two-atom system of uncharged Ti and Ru in free space, lowest state found, E(AB) − E(A) − E(B) by scalar-relativistic MP2 (remark: not checked against measurements; less sure, as one determinant describes the pair poorly; far from CCSD(T), as second order isn't enough) → interaction energy at a separation of 1.3 Å 11.15 eV, interaction energy at a separation of 1.4 Å 1.437 eV, interaction energy at a separation of 1.5 Å -4.262 eV
amorphous indium gallium zinc oxide with an atomic ratio of In:Ga:Zn = 1:4:1, In atom (bonded to 5 O; 3.96 Å from the defect) at an O vacancy (charge +2; the missing O was bonded to 1 In and 2 Ga; nearest metals Ga at 2.1 Å, Ga at 2.3 Å, Ga at 2.5 Å, In at 2.9 Å and Ga at 2.9 Å) by LAK on r2SCAN geometries (remark: such values missed their lab check, which had only other elements; a learned potential made the glass) → C_Q(¹¹⁵In) -240 MHz
c-Si, C(Si)–Cr(i), charge 0, spin 2, about Cs symmetry, nucleus: Si with 3 Si at 2.31 to 2.36 Å and 1 Cr at 2.39 Å, 2.39 Å from the atom with the most spin by PBEsol on HSE06 geometries (remark: the isotropic part lacks core polarization) → isotropic ²⁹Si hyperfine parameter A_iso 21.4 MHz, anisotropic part b of the silicon-29 hyperfine interaction (where A∥ = a + 2b) 2.33 MHz
a-In-Ga-O (cation ratio In:Ga = 1:2), O atom (bonded to 2 In and 1 Ga; 2.19 Å from the defect) at an O vacancy holding one H (charge -1; as H on metal; the missing O was bonded to 4 In; nearest metals In at 2.0 Å, In at 2.1 Å, In at 2.2 Å, In at 2.8 Å and Ga at 3.3 Å) by LAK on r2SCAN geometries (remark: such values missed their lab check; a learned potential made the glass; metals trap two of the electrons, and in HSE06 such forms are almost never as stable as charge +1) → C_Q (e²qQ/h) of ¹⁷O 4.88 MHz
two-atom system of uncharged Rb and Bi in free space, lowest state found, E(AB) − E(A) − E(B) by scalar-relativistic PBE0 (remark: not checked against measurements; lacks spin-orbit coupling, which matters here) → interaction energy at a separation of 1.8 Å 15.07 eV, interaction energy at a separation of 2 Å 7.443 eV, interaction energy at a separation of 2.2 Å 3.690 eV, interaction energy at a separation of 2.4 Å 1.873 eV, interaction energy at a separation of 2.6 Å 0.546 eV, interaction energy at a separation of 2.8 Å -0.192 eV
reactant complex of the gas-phase ligand exchange Si(CH3)3(N(CH3)2) + AlH3 → SiH(CH3)2(N(CH3)2) + AlH2(CH3), spin multiplicity 1 by PW6B95-D3(BJ)//ωB97X-D3(BJ) (remark: not checked against measurements) → H(298 K) − ΣH(free reactants, 298 K) -126.1 kJ/mol
lone zirconium atom on a free-standing one-layer 1T-SnS2 membrane with one missing S atom in the top face by HSE06+rVV10 on r2SCAN+rVV10 geometries (remark: the same calculation in r2SCAN+rVV10 missed its lab check; a lower state that displaces an atom of the sheet isn't counted) → binding energy at the global-minimum site with respect to the free atom, positive if bound 9.16 eV, most favourable site energy, adatom on the perfect sheet taken as zero -3.00 eV
α-cristobalite SiO2(101) surface with a single-silanol density of 4.9 nm⁻², reaction O-MoOCl3* + NH3 → O-MoOCl2(NH2)* + HCl (co-reactant's ligand exchange; following O-H* + MoOCl4 → O-MoOCl3* + HCl; the grafted Mo is bonded to one O of the surface), 1.63 nm² supercell by r2SCAN+rVV10 → length of the newly formed Mo-N bond in the product 1.96 Å
freestanding (001)-oriented monoclinic HfO2 (P21/c) thin film with a thickness of 6 cation layers, 1 HCl adsorbed on each surface per 26 Å² cell by r2SCAN+rVV10 (remark: not checked against measurements; sensitive to the arrangement of H; the k-mesh can miss a band edge) → ionization energy averaged over both surfaces 7.53 eV, EA (average of both surfaces) 3.24 eV, calculated bandgap (counting any surface states) 4.29 eV
SiO2/Si0.75Ge0.25(110) stack with the Si0.75Ge0.25 coherently strained to silicon, Si atom (bonded to 3 Si at 2.33 to 2.36 Å and 1 Ge at 2.43 Å; 0.9 Å into the Si0.75Ge0.25 from the interface) in a stack by HSE (remark: one small model of the interface) → ground-state intrinsic atomic orbital charge q_IAO of Si -0.20 e
fcc Ir(111) / ≈10 Å melt-quenched a-TiN / fcc Ir(111), lowest-energy sample out of 3 small ones, listed bottom-up, close-packed directions aligned, the two leads aligned by GGA-PBEsol (remark: the same calculation in r2SCAN missed its lab check; a learned potential made the glass; the film is partly ordered) → W_sep,rigid at the weakest cut 4.50 J/m^2, relaxed W_sep at the weakest rigid cut 4.27 J/m^2, rigid work of separation between the lower Ir and the TiN 4.67 J/m^2, rigid W_sep of the interface between TiN and upper Ir 5.28 J/m^2
Be-doped antipolar orthorhombic Pbca Hf0.5Zr0.5O2 with 6.25% Be on the cation sites and 3.12% charge-compensating O vacancies on the O sites, relaxed lattice parameters and positions (zero stress), one Hf15Zr15Be2O62 SQS, no configurational averaging by GGA-PBEsol (remark: not checked against measurements) → smallest of the three pseudocubic lattice parameters 5.023 Å, bpc (apc ≤ bpc ≤ cpc) 5.077 Å, longest pseudocubic lattice parameter 5.202 Å
TiN(111) having a complete layer of O at the next N positions with H on one O in three, as against amorphous SiO2 with 4.1 OH/nm², initial uptake of tricarbonyl(trimethylenemethane)ruthenium after the inhibitor butylphosphonic acid (100 Pa; a full layer wherever it stays), precursor pressure of 10 Pa by transition-state theory on optB88-vdW//r2SCAN+rVV10 (no better than guessing on published processes) (remark: r2SCAN+rVV10 missed its lab check on sticking probabilities; first steps on ideal surfaces, not a film's selectivity; one patch of a glass that a learned potential made; the reference surface relaxed to a lower form; the slab has a lower form; this approach missed its lab check on selectivity; uptake on SiO2 may be too high; uptake on oxidised TiN is rough) → log₁₀ of the uptake selectivity ratio, oxidized TiN over SiO2, at 150 °C 4.0, log₁₀ of the uptake selectivity ratio, oxidized TiN over SiO2, at 250 °C 3.3
interstitial H near the interface of Hf0.5Zr0.5O2/SiO2 on Si(001), 4.8 Å into the amorphous Hf0.5Zr0.5O2 from interface 2, the first interface of SiO2 with Hf0.5Zr0.5O2, bonded to 1 O at charge +1, bonded to 1 Hf + 2 Zr at charge -1, Fermi level at the VBM of Si, against H2 molecules by r²SCAN (remark: one site in one model; the H stays a proton, with its electrons on the stack's own atoms; not checked against measurements) → defect formation energy in charge state 0 1.50 eV
a-Ga-Zn-O (cation ratio Ga:Zn = 5:1), O atom (of a hydroxyl; neighbours Ga at 1.96 Å (which has 5 O), Ga at 2.02 Å (5 O), Ga at 2.30 Å (5 O); H at 0.974 Å; 0.97 Å from the defect) at interstitial H (charge -1; as a hydroxyl; nearest metals Ga at 2.5 Å, Ga at 2.6 Å, Ga at 2.6 Å, Ga at 2.7 Å and Ga at 2.8 Å) by LAK ΔSCF on r2SCAN geometries (remark: a learned potential made the glass; metals trap two of the electrons, and in HSE06 such forms are almost never as stable as charge +1; without the cell's charged background, about 0.2 eV higher per unit of positive charge) → O 1s BE shift vs. mean O BE of the defect-free film 1.79 eV
clean TiN(100), reaction Mo(NtBu)2(NMe2)2 → Mo(NtBu)2(NMe2)* + NMe2* (Mo(NtBu)2(NMe2)2 = bis(tert-butylimido)bis(dimethylamido)molybdenum) at a full inhibitor layer of trimethoxy(propyl)silane (bound by Si(nPr)(OMe)3 → SiC5H13O2* + CH3O*; 1.7 per nm²), less one molecule per cell,, surface cell area 1.78 nm², p = 10 Pa by transition-state theory on optB88-vdW//r2SCAN+rVV10 (remark: not checked against measurements; from a constrained structure, not a true saddle; with estimated vibrations) → log k (base 10, k in s⁻¹) for the surface reaction from the adsorbed state at 250 °C -1.8
amorphous indium gallium zinc oxide with an atomic ratio of In:Ga:Zn = 2:2:1, O atom (bonded to 2 In and 1 Ga; 3.59 Å from the defect) at interstitial H (charge +1; as a hydroxyl; nearest metals Ga at 2.4 Å, Zn at 2.6 Å, In at 2.7 Å, Ga at 2.8 Å and In at 2.9 Å) by HSE06 on r2SCAN geometries (remark: such values missed their lab check; a learned potential made the glass) → C_Q (e²qQ/h) of ¹⁷O 5.21 MHz
coherent rutile TiO2/ZrO2 multilayer with periodic (101) stacking, m = 2 and n = 1 cation layers, stress σ = 0, SG P21/c, parent rutile basis by GGA-PBEsol (remark: the same calculation in r2SCAN+rVV10 missed its lab check; the rutile cell can't hold a distortion that may lower it; undoped rutile TiO2 comes out much too soft) → frequency of the a-polarised soft phonon 169 cm⁻¹, soft-mode frequency (E ∥ b) 58 cm⁻¹, wavenumber of the soft transverse optical phonon polarised along c 72 cm⁻¹, ratio of the soft-mode dielectric strength to the ionic permittivity along a 0.30, Δε_soft/ε_ion along b 0.40, ratio of the soft-mode dielectric strength to the ionic permittivity along c 0.37
hydroxylated monoclinic ZrO2(-111), with 4.5 bridging OH per nm², reaction butanal → C4H7O* + H* (as an enolate), 1.33 nm² cell, gas at 10 Pa by transition-state theory on ωB97M-V//r2SCAN+rVV10 (remark: r2SCAN+rVV10 missed its lab check on sticking probabilities; a by-product's leaving isn't counted; includes a rearrangement of the surface; the product can fall back, so it assumes a further step that takes 1 s; with estimated vibrations) → log₁₀ of the net reaction rate per surface site (s⁻¹) at 150 °C, side reactions ignored -5.5, log₁₀ of the net reaction rate per surface site (s⁻¹) at 250 °C, side reactions ignored -7.1, log₁₀ of the net reaction rate per surface site (s⁻¹) at 350 °C, side reactions ignored -8.3, log₁₀ of the net reaction rate per surface site (s⁻¹) at 450 °C, side reactions ignored -9.2
OH-terminated a-MoO3 (4.1 OH/nm²) as a model for molybdenum native oxide, reaction SiMe2(NMe2)2 → SiC6H18N2(H)* (in which the surface's O-H bond parts, with what it took from the surface in brackets; SiMe2(NMe2)2 = bis(dimethylamino)dimethylsilane), surface cell area 1.46 nm², p = 10 Pa by transition-state theory on optB88-vdW//r2SCAN+rVV10 (remark: r2SCAN+rVV10 missed its lab check on sticking probabilities; an electron probably moves on adsorption; no saddle was found; one patch of a glass that a learned potential made; the adsorbed molecule is an ion; the product can fall back, so it assumes a further step that takes 1 s) → log₁₀ of the net reaction rate per surface site (s⁻¹) at 150 °C, side reactions ignored 4.3, log₁₀ of the net reaction rate per surface site (s⁻¹) at 250 °C, side reactions ignored 1.3, log₁₀ of the net reaction rate per surface site (s⁻¹) at 350 °C, side reactions ignored -1.2, log₁₀ of the net reaction rate per surface site (s⁻¹) at 450 °C, side reactions ignored -3.1
gas-phase dissociation RuI2(CO)4⁺ (rearranged) → RuI2(CO)3⁺ (rearranged) + CO by ωB97M-V//ωB97X-D3(BJ) (remark: not checked against measurements) → dissociation energy D_0 1.51 eV
Ir(111)-(2×2) with 0.25 ML of O in fcc sites, surface Ir atom (bonded to O and 9 Ir, and to In of the adsorbate; 1.2 Å below the adsorbate-free surface's top heavy atom; one of 3 alike) beside reacted InMe3 (split into CH3In (on Ir) and 2 × CH3 (on Ir)), coverage = 0.98/nm2 by r2SCAN on r2SCAN+rVV10 geometries (remark: other products may be lower) → Bader charge on Ir in the ground state 0.06 e, Bader charge on Ir in the core-hole state, including the charge of the hole -0.08 e
freestanding (-111)-oriented monoclinic Hf0.5Zr0.5O2 (P21/c) thin film with a thickness of 5 cation layers, 4 HF adsorbed on each side of the slab per 44 Å² cell, alternating Hf and Zr cation planes by r2SCAN+rVV10 (remark: not checked against measurements; sensitive to the arrangement of H) → average bond length d_avg of O coordinated to 3 metal atoms at the surface with higher E_vac 2.07 Å, mean net atomic charge from Bader analysis for oxygen bonded to 3 cations at the surface with the higher vacuum energy level -1.28 e, average bond length d_avg of O coordinated to 4 metal atoms at the surface with higher E_vac 2.20 Å, mean net atomic charge from Bader analysis for oxygen bonded to 4 cations at the surface with the higher vacuum energy level -1.34 e, avg. bond length of H2O bound to 1 cation (higher-E_vac face) 2.33 Å, average Bader charge of H2O bonded to 1 cation on the surface with the higher vacuum level 0.05 e
pristine Co(0001) surface, reaction MoO2Cl2 → MoO2Cl* + Cl* (dissociative adsorption), 0.84 nm² supercell by RPBE//r2SCAN+rVV10 (remark: not checked against measurements) → E_ads of the unreacted molecule (negative = bound) -0.29 eV, energy of the product relative to the separated reactants -0.47 eV, E(product, best site found) − E(separated reactants) -1.00 eV
amorphous In-Ga-Zn oxide (In:Ga:Zn = 4:2:3), O vacancy holding one H (charge -1; with two electrons trapped on metals) by r²SCAN (remark: not checked against measurements; a learned potential made the glass; without the cell's charged background, about 0.2 eV higher per unit of positive charge; with the core hole its sign may differ; most sites may ionize in a larger cell; some sites include a lasting rearrangement of the glass; most sites are probably less stable than at charge +1) → O 1s core-level shift ΔEB in the initial-state approximation, averaged over all O within 4 Å of the defect and referenced to those atoms without the defect (mean value for 15 sites) -0.04 eV, lowest of 15 per-site averages of the initial-state O 1s XPS binding energy shift for oxygen within 4 Å of the defect, with respect to the same atoms in its absence -0.15 eV, initial-state O 1s binding energy shift (averaged over O atoms within 4 Å of the defect, relative to the same atoms in the defect-free structure, maximum of 15 sites) 0.13 eV
aqueous-phase OH⁻ attack cleaving the Ti–N linkage of the Ti(OH)3-NHTi(OH)3 cluster representing an oxidized titanium nitride surface, microsolvated by 3 additional H2O, c(etchant) = 1 mol/L, bond hydrolysis by r2SCAN-D4/SMD//B3LYP-D4 (remark: this method missed its lab check; the change with temperature is unreliable; the metal has fewer neighbors than in many solids, so may react far more easily than its film; the metal may hold too few waters; ωB97M-V's barriers on metals are below measured ones; forms with a further bridge, which can be much lower, were left out) → log10 k (Eyring, per bond, k in s⁻¹, 80 °C, 1 M etchant) 12.2
a-In-Ga-O (cation ratio In:Ga = 3:1), In atom (neighbours O at 2.13, 2.15, 2.16, 2.16, 2.17 and 2.60 Å; nearest metal Ga at 2.97 Å; 4.24 Å from the defect) at an O vacancy (charge +1; the missing O was bonded to 2 In and 1 Ga; nearest metals Ga at 1.8 Å, In at 2.1 Å, In at 2.7 Å, In at 2.9 Å and In at 3.7 Å) by r²SCAN (remark: not checked against measurements; a learned potential made the glass; this method's Ga and In couplings were 30 to 70% too small in two measured radicals; the isotropic part lacks core polarization; this form is never the stable one in HSE06) → isotropic hyperfine constant A_iso of ¹¹⁵In 67.5 MHz, ¹¹⁵In hyperfine coupling tensor principal component (smallest in magnitude) 66.0 MHz, middle eigenvalue of the In-115 hyperfine matrix (ordered by magnitude) 66.3 MHz, A_max(¹¹⁵In) (hyperfine principal value of largest magnitude) 70.3 MHz
bare α-Al2O3(0001), C atom (bonded to 3 H and Si; C-Si 1.85 Å) of intact adsorbed SiMe2(NMe2)2, coverage 0.73 per nm² by PBEsol ΔSCF on r2SCAN+rVV10 geometries (remark: not checked against measurements; at best metastable, as a reacted form is lower) → ΔBE(C 1s) relative to C bonded to 3 H and 1 Si in Me2Si(NMe2)2(g) 0.01 eV
anatase-type TiO2, biaxially strained (001) film, ε = -3%, space group I41/amd by r2SCAN+rVV10 (remark: not checked against measurements) → O contribution to the valence band maximum 0.98, Ti character of the CBM 0.98
amorphous indium gallium zinc oxide with an atomic ratio of In:Ga:Zn = 1:3:2, Ga atom (bonded to 4 O; 3.80 Å from the defect) at interstitial H (charge +1; as a hydroxyl; nearest metals Zn at 2.4 Å, In at 2.4 Å, Zn at 2.5 Å, Zn at 2.7 Å and Zn at 2.7 Å) by r²SCAN (remark: not checked against measurements; a learned potential made the glass; without the cell's charged background, about 0.2 eV higher per unit of positive charge; with the core hole its sign may differ) → initial-state contribution to the Ga 1s binding energy shift from the average over Ga atoms in the defect-free film 0.14 eV, initial-state ΔBE(Ga 1s) vs. the same atom without the defect 0.08 eV
an isolated pair of neutral P and V atoms, lowest electronic state found, relative to the separate atoms by scalar-relativistic Hartree-Fock (remark: not checked against measurements) → interaction energy at a separation of 0.45 Å 1007.7 eV, interaction energy at a separation of 0.5 Å 754.9 eV, interaction energy at a separation of 0.6 Å 451.6 eV, interaction energy at a separation of 0.7 Å 288.9 eV, interaction energy at a separation of 0.8 Å 183.0 eV, interaction energy at a separation of 0.9 Å 113.0 eV
a-In-Ga-O (cation ratio In:Ga = 1:5), metal with the most spin at an O vacancy (charge +1) by r²SCAN (remark: not checked against measurements; a learned potential made the glass; this method's Ga and In couplings were 30 to 70% too small in two measured radicals; the isotropic part lacks core polarization; such forms are almost never the stable ones; some sites may ionize in a larger cell) → isotropic ¹¹⁵In hyperfine coupling (mean over 4 sites where that is In) 2930 MHz, ¹¹⁵In isotropic hyperfine parameter a_iso (lower end of the range over 4 sites where that metal is In) 2028 MHz, maximum isotropic ¹¹⁵In hyperfine coupling constant among 4 sites where that atom is In 3815 MHz, scatter (1σ) of the isotropic ¹¹⁵In hyperfine coupling (over 4 sites where that is In) 735 MHz